With optB88-vdW//rev-vdW-DF2, we obtain for the reaction Ru(chd)(CO)2* → Ru(chd)(CO)* + CO* on Al-terminated RuAl(100) (chd: 1,3-cyclohexadiene) (remark: the same calculation in rev-vdW-DF2 missed its lab check) an energy barrier for the surface reaction from the adsorbed initial state of 1.49 eV.
With r2SCAN+rVV10//rev-vdW-DF2, we obtain for SiCl₂N(C(CH₃)(NCH₃))(CH₃)* → SiClN(C(CH₃)(NCH₃))(CH₃)* + Cl* on the Si-terminated CoSi₂(111) surface (remark: the same calculation in rev-vdW-DF2 missed its lab check) an energy barrier for the surface reaction from the adsorbed initial state of 0.65 eV.
With r2SCAN+rVV10//rev-vdW-DF2, we obtain for Pt(CH₂)(CH₃)(ads) → Pt(CH₃)(ads) + CH₂(ads) on Pt(111) (remark: the same calculation in rev-vdW-DF2 missed its lab check) an energy barrier for the surface reaction from the adsorbed initial state of 0.76 eV.
With RPBE//rev-vdW-DF2, we obtain for the reaction Ru(cymene)(chd)* → Ru(cyclo[C(CH(CH2)(CH3))CHCHC(CH3)CHCH])(chd)* + H* on Ru(10-15) (chd: 1,3-cyclohexadiene, cymene: p-cymene) an energy barrier for the surface reaction from the adsorbed initial state of 1.01 eV and a TS energy vs. gas-phase reactant of -1.04 eV.
Calculations on the reaction Co(iPr-amd)2* → Co(CH3CH(CH2)NC(CH3)NCH(CH3)CH3)(iPr-amd)* + H* on Al/Co-terminated CoAl(110) (iPr-amd: N,N'-diisopropylacetamidinate) with optB88-vdW//rev-vdW-DF2 (remark: the same calculation in rev-vdW-DF2 missed its lab check; the program warned about an electronic state) yield an energy barrier for the surface reaction from the adsorbed initial state of 0.77 eV.
Calculations on SiCl₂F(a) → SiClF(a) + Cl(a) on the Si-terminated (112) face of the tetragonal polymorph of MoSi₂ with RPBE//rev-vdW-DF2 (remark: the saddle has no imaginary mode on a rigid slab) yield an energy barrier for the surface reaction from the adsorbed initial state of 0.49 eV.
Calculations on the dissociation of adsorbed CH₃CHCH₂ into adsorbed CH₂CHCH₂ and H on O-precovered Ir(211) (3.7 O atoms per nm²) (supercell area of 1.09 nm²) with r2SCAN+rVV10//rev-vdW-DF2 (remark: the same calculation in rev-vdW-DF2 missed its lab check on clean surfaces' barriers; the barrier may be too high, as the path starts above the reactants' lowest state) yield an energy barrier for the surface reaction from the adsorbed initial state of 0.47 eV, a transition-state energy relative to the separately adsorbed products of 0.90 eV and a transition-state destabilisation relative to the clean surface, both energies referenced to the gas (positive = less stable) of 1.12 eV.
Calculations on the reaction SiH2Cl* → SiHCl* + H* on Mo(111) with RPBE//rev-vdW-DF2 (remark: only an estimate, as no saddle converged; a reactant or product has no intact minimum; further bonds break past the saddle) yield an energy barrier for the surface reaction from the adsorbed initial state of 0.22 eV.
With r2SCAN+rVV10//rev-vdW-DF2, we obtain for CH₃C(O)CHC(CH₂)O ligand transfer from adsorbed Rh(CH₃C(O)CHC(CH₂)O)(acac) to the Rh(111) surface leaving adsorbed Rh(acac) (acac: acetylacetonate) (remark: the same calculation in rev-vdW-DF2 missed its lab check; DFT didn't follow the whole path; the slab's lower magnetic state isn't used) an energy barrier for the surface reaction from the adsorbed initial state of 1.36 eV.
With RPBE//rev-vdW-DF2, we obtain for the surface reaction NH_ad → H_ad + N_ad on the Al termination of γ-TiAl(110) an energy barrier for the surface reaction from the adsorbed initial state of 0.98 eV.
Calculations on splitting of chemisorbed HCO into adsorbed CO and a hydrogen adatom on Al-terminated θ-CuAl₂(001) with r2SCAN+rVV10//rev-vdW-DF2 (remark: the same calculation in rev-vdW-DF2 missed its lab check) yield an energy barrier for the surface reaction from the adsorbed initial state of 1.75 eV.
With RPBE//rev-vdW-DF2, we obtain for the loss of one H atom from adsorbed CH₃CH(CH₃)O to the N/Ti-terminated TiN(100) surface, leaving CH₃C(CH₃)O* and H* (remark: the top lies below the separated reactants or products) an energy barrier for the surface reaction from the adsorbed initial state of 1.41 eV.
With RPBE//rev-vdW-DF2, we obtain for the reaction HiPr-amd* → iPr-amd* + H* on Al/Ni-terminated NiAl(110) (HiPr-amd: N,N'-diisopropylacetamidine, iPr-amd: N,N'-diisopropylacetamidinate) an energy barrier for the surface reaction from the adsorbed initial state of 1.07 eV and a TS energy vs. gas-phase reactant of 1.03 eV.
With optB88-vdW//rev-vdW-DF2, we obtain for cyclo[CH(SiCl₂)CHCHCHCH]* dissociation to (Cp)* and SiCl₂* over Si-terminated C49 TiSi₂(021) (indexed with a < c < b) (remark: the same calculation in rev-vdW-DF2 missed its lab check) an energy barrier for the surface reaction from the adsorbed initial state of 0.61 eV.
With rev-vdW-DF2, we obtain for the dissociation step *SiH₃SiHSiH₃ → *SiH₃SiH + *SiH₃ on the (100) facet of CoSi terminated by both Co and Si (remark: this method missed its lab check) an energy barrier for the surface reaction from the adsorbed initial state of 0.96 eV.
Calculations on the reaction C2* → 2 C* on Si-terminated MnP-type RhSi(011) (axes b < a < c) with r2SCAN+rVV10//rev-vdW-DF2 (remark: the same calculation in rev-vdW-DF2 missed its lab check; the surface itself rearranges) yield an energy barrier for the surface reaction from the adsorbed initial state of 3.04 eV.
With RPBE//rev-vdW-DF2, we obtain for the elementary step CHOH* + * → COH* + H* on Mo₃Si(110) with Si termination an energy barrier for the surface reaction from the adsorbed initial state of 0.69 eV.
Calculations on the reaction HiPr-amd* → iPr-amd* + H* on Co(0001) (HiPr-amd: N,N'-diisopropylacetamidine, iPr-amd: N,N'-diisopropylacetamidinate) with r2SCAN+rVV10//rev-vdW-DF2 (remark: the same calculation in rev-vdW-DF2 missed its lab check) yield an energy barrier for the surface reaction from the adsorbed initial state of 0.52 eV and a TS energy vs. gas-phase reactant of -1.06 eV.
Calculations on the reaction AlH(Cp)* → Al(Cp)* + H* on Al/Ir-terminated IrAl(110) with RPBE//rev-vdW-DF2 (remark: DFT didn't follow the whole path) yield an energy barrier for the surface reaction from the adsorbed initial state of 0.69 eV.
With RPBE//rev-vdW-DF2, we obtain for the elementary step SiFI₃* + * → SiFI₂* + I* on TaSi₂(101̄2) with Si termination (remark: the reactant is unbound in this method, so this means little) an energy barrier for the surface reaction from the adsorbed initial state of 0.29 eV.
Calculations on the loss of one N atom from adsorbed CH₃CH(CH₃)NCHCHN to the Ni/Si-terminated NiSi(111) surface, leaving CH₃CH(CH₃)NCHCH* and N* with optB88-vdW//rev-vdW-DF2 (remark: the same calculation in rev-vdW-DF2 missed its lab check) yield an energy barrier for the surface reaction from the adsorbed initial state of 1.09 eV.
Calculations on the reaction Si(CH3)2(N(C(CH3)(NCH(CH3)2))(CH(CH3)2))* → Si(CH3)(N(C(CH3)(NCH(CH3)2))(CH(CH3)2))* + CH3* on Cu(111) with rev-vdW-DF2 (remark: this method missed its lab check; a lower path, on which other bonds change too, may exist; the barrier may be too low, as DFT didn't follow the whole path) yield an energy barrier for the surface reaction from the adsorbed initial state of 1.54 eV.
Calculations on the reaction SiBr3Cl* → SiBr3* + Cl* on Si-terminated NbSi2(10-12) with optB88-vdW//rev-vdW-DF2 (remark: the same calculation in rev-vdW-DF2 missed its lab check; the path may rise further; only an estimate, as no saddle converged) yield an energy barrier for the surface reaction from the adsorbed initial state of 0.43 eV and a TS energy vs. gas-phase reactant of -0.19 eV.
Calculations on the bond scission of adsorbed SiCl₃OH that gives SiCl₃* and OH* on Si-terminated WSi₂(112) with the tetragonal crystal structure with RPBE//rev-vdW-DF2 (remark: the saddle is mainly another motion than the bond's breaking; the reactant is unbound in this method, so this means little) yield an energy barrier for the surface reaction from the adsorbed initial state of 0.81 eV.